First-principles data

When intermetallic KAuTl₂ in P6₃/mmc (NM calculation) is calculated with r²SCAN, the formation energy is -0.16 eV per atom.
We ran r²SCAN on the cesium ruthenium rhodium hydride Cs₂RuRhH₆ in P-3m1 and found that its formation energy is -0.18 eV per atom.
When the barium scandium fluoride BaSc₂F₈ in C2/m is calculated with r²SCAN, the formation energy is -4.25 eV per atom.
We ran r²SCAN on delafossite CuLaO₂ in R-3m and found that its formation energy is -2.51 eV per atom.